[r²SCAN] CoAl in Pm-3m, in tension along [100], other stresses relaxed (remark: run without spin, though a magnetic state lies lower at the highest stress; past the first instability in r2SCAN): lowest vibrational frequency of a small supercell strained 27.5% in tension (rigid translations removed, imaginary shown as negative) = -0.97 THz, lowest vibrational frequency of a small supercell strained 30% in tension (rigid translations removed, imaginary shown as negative) = -1.61 THz, lowest vibrational frequency of a small supercell strained 35% in tension (rigid translations removed, imaginary shown as negative) = -2.42 THz, lowest vibrational frequency of a small supercell strained 55% in tension (rigid translations removed, imaginary shown as negative) = -5.28 THz
[r²SCAN] BAs in F-43m, shear plane (110), shear direction [1-10], remaining stresses zero: min. phonon freq. (35% shear strain, small-supercell q-points, excl. Γ acoustic modes, imaginary if < 0) = 3.85 THz
[r²SCAN] ZrN in Fm-3m, [110] tensile deformation with full transverse and shear relaxation: lowest vibrational frequency of a small supercell strained 15% in tension (rigid translations removed, imaginary shown as negative) = 2.24 THz, lowest vibrational frequency of a small supercell strained 20% in tension (rigid translations removed, imaginary shown as negative) = 0.93 THz
[r²SCAN] Mo2C in Pbcn, ζ-Fe2N type, a < c < b, (010)[100] shear, other stresses relaxed (remark: past the first instability in r2SCAN): frequency of the softest zone-centre optical mode under 17.5% shear strain (negative values denote imaginary modes) = -0.34 THz, frequency of the softest zone-centre optical mode under 21% shear strain (negative values denote imaginary modes) = -0.97 THz
[r²SCAN] NiSi2 in Fm-3m, fluorite structure, (001)[110] shear, other stress components relaxed: min. phonon freq. (24.5% shear strain, small-supercell q-points, excl. Γ acoustic modes, imaginary if < 0) = 2.10 THz
[r²SCAN] Al3Ta in I4/mmm, D022 structure, [111] tensile loading, all other stress components relaxed to zero: lowest vibrational frequency of a small supercell strained 10% in tension (rigid translations removed, imaginary shown as negative) = 2.17 THz, lowest vibrational frequency of a small supercell strained 12.5% in tension (rigid translations removed, imaginary shown as negative) = 1.64 THz
[GGA-PBEsol] Fe in Im-3m, in tension along [110], other stresses relaxed: lowest vibrational frequency of a small supercell strained 10% in tension (rigid translations removed, imaginary shown as negative) = 3.96 THz
[r²SCAN] NbC in Fm-3m, shear plane (110), shear direction [1-10], remaining stresses zero (remark: past the first instability in r2SCAN): min. phonon freq. (10.5% shear strain, small-supercell q-points, excl. Γ acoustic modes, imaginary if < 0) = -1.52 THz, min. phonon freq. (17.5% shear strain, small-supercell q-points, excl. Γ acoustic modes, imaginary if < 0) = -5.56 THz